MgRuGa, slab cut parallel to the (100) plane, about 10 Å thick, orientation given in the ordered crystal's axes, with aluminum in place of the outermost gallium | HSE06 | work function 4.23 eV
La<sub>2</sub>SbSe, slab cut parallel to the (11-20) plane, approximately 9 Å thick, {110} in cubic notation | r2SCAN | work function 3.05 eV
Mg3RhPt2In3 (space group P-62m), (10-10) surface, 20.0 Å film | HSE06 | work function 4.12 eV
Y<sub>2</sub>RhNiAl, slab cut parallel to the (100) plane, film thickness ~8 Å, plane indexed on the ordered lattice | BEEF-vdW | work function 3.69 eV
hexagonal Sr<sub>3</sub>AuIn<sub>3</sub>Ge<sub>2</sub> (space group #189), (10-10) facet, d<sub>slab</sub> = 13.0 Å | BLYP | work function 1.88 eV
Ta<sub>7</sub>Cr<sub>6</sub>, slab cut parallel to the (10-11) plane, approximately 8 Å thick, with Fe on the outermost Cr sites | r2SCAN (remark: doubtful) | work function 4.19 eV
RuPt2 (space group I4/mmm), (001) surface, 5.8 Å film | rev-vdW-DF2 | work function 5.70 eV
YBiO2I2, Te substituting for I (next to 1 Bi, 4 I, 4 O and 4 Y) in a sheet, 1 in 8 | rMS-RPBEl (remark: doubtful) | work function 6.06 eV
hexagonal YAgSn (space group #186), (10-10) facet, d<sub>slab</sub> = 12.1 Å | HSE06 | work function 4.50 eV
trigonal TiMo<sub>2</sub> (space group #164), (10-10) facet, d<sub>slab</sub> = 7.6 Å | HSE06 | work function 3.91 eV
PdPb<sub>2</sub>, slab cut parallel to the (100) plane, approximately 14 Å thick, with Sn on the outermost Pb sites | PBEsol | work function 4.27 eV
tetragonal Mg<sub>2</sub>Ir<sub>2</sub>Si (space group #127), (100) facet, d<sub>slab</sub> = 9.1 Å | TM | work function 4.01 eV
tetragonal Sr<sub>2</sub>Ca (space group #139), (110) facet, d<sub>slab</sub> = 5.8 Å | HSE06 | work function 2.47 eV
hexagonal LaNi<sub>2</sub>Ga (space group #194), (10-10) facet, d<sub>slab</sub> = 14.4 Å | r2SCAN | work function 3.31 eV
tetragonal YRh<sub>2</sub>GaSi (space group #129), (100) facet, d<sub>slab</sub> = 8.1 Å | r2SCAN | work function 4.06 eV
tetragonal EuPdGe<sub>3</sub> (space group #107), (100) facet, d<sub>slab</sub> = 8.9 Å | HSE06 | work function 4.23 eV
tetragonal Nb<sub>2</sub>Se (space group #129), freestanding sheet, 2-layer stack | r2SCAN+D3(BJ) | work function 4.01 eV
orthorhombic Nb<sub>2</sub>B<sub>3</sub> (space group #63), (001) facet, d<sub>slab</sub> = 7.8 Å | HSE06 | work function 4.12 eV
hexagonal Y<sub>3</sub>PtIn<sub>5</sub> (space group #189), (10-10) facet, d<sub>slab</sub> = 6.4 Å | r2SCAN+SOC | work function 3.74 eV
tetragonal VTe<sub>4</sub> (space group #124), (100) facet, d<sub>slab</sub> = 12.7 Å | LDA | work function 4.88 eV
Ta<sub>4</sub>WSe<sub>10</sub>, niobium substitutional on tantalum (site 4 of 4) in a sheet, 1/8 substitution | rMS-RPBEl | work function 5.23 eV
tetragonal YTi<sub>2</sub>Co<sub>3</sub> (space group #123), (110) facet, d<sub>slab</sub> = 4.2 Å | vdW-DF-C09 | work function 3.05 eV
hexagonal MnCu<sub>4</sub>In (space group #186), (10-10) facet, d<sub>slab</sub> = 8.4 Å | HSE06 | work function 4.32 eV
tetragonal Ta<sub>2</sub>Co<sub>2</sub>AlSb (space group #122), (110) facet, d<sub>slab</sub> = 8.2 Å | PBEsol | work function 4.37 eV